Calculated properties

formula	symmetry	system	method	remark	result	measured
rhombohedral KNaSr3Sn2	R3m	-	r²SCAN	-	volume per atom 38 Å^3/atom	-
orthorhombic manganese diiodide (MnI2)	Pbcn	-	r²SCAN+U+rVV10	-	mass per unit volume 5.19 g/cm3	MnI2 (P-3m1): density 5.01 g/cm³
monoclinic NaFe3TiO7	C2	-	r²SCAN+U	-	ΔEf -2.1 eV atom⁻¹	-
tetragonal Th3Ru4Os2P6	I4/mmm	-	r²SCAN	-	bulk modulus 146 GPa	-
rhombohedral sodium lanthanum disulfide (NaLaS2)	R3m	-	G0W0 with the Bethe-Salpeter equation (from r²SCAN)	-	energy of the lowest-lying direct excitonic state at the G₀W₀+BSE level 3.80 eV; computed electron–hole binding energy counted in the optical gap E_opt 0.39 eV	-
tetragonal KCr2OF5	P4/mmm	-	r²SCAN+U	-	volume per atom 13 Å^3/atom	-
tetragonal PbSbO2I	I4mm	spin-unpolarized	vdW-DF-cx	-	ΔEf -1.1 eV atom⁻¹	-
monoclinic LiSr3MgAs3	Pm	-	r²SCAN	-	ΔEf -1.2 eV atom⁻¹	-
monoclinic Ca4FeCo(CN)4	C2/m	-	r²SCAN	-	volume per atom 14 Å^3/atom	-
cubic Cs2RbScBr6	Fm-3m	-	r²SCAN+rVV10	-	shear modulus μ 6 GPa; Young's modulus 15 GPa	-
KCuSb2Se4	Cmcm	-	r²SCAN+rVV10	-	shear modulus μ 19 GPa; Young's modulus 49 GPa	-
orthorhombic EuInAlS4	Ama2	-	r²SCAN+rVV10	the magnetic order is undecided	maximum on-site magnetic moment 6.86 μB; saturation magnetisation μ_0M_s 0.49 T; min(E_non-FM) − EFM 0.0 meV per magnetic atom	-
RuSi2BP5	P1	-	GGA-PBE	-	ΔEf -0.4 eV atom⁻¹	-
monoclinic FeCoAl5	Cm	-	r²SCAN	-	computed energy band gap 0.0 eV	-
trigonal yttrium dioxymonocyanamide (Y2O2(CN2))	P-3m1	-	HSE	-	computed energy band gap 5.2 eV	-
trigonal Na2CdS2	P3221	-	r²SCAN+rVV10	-	mass per unit volume 3.26 g/cm3; energy relative to competing phases 69 meV per atom; cohesive energy Ec 2.99 eV atom⁻¹	-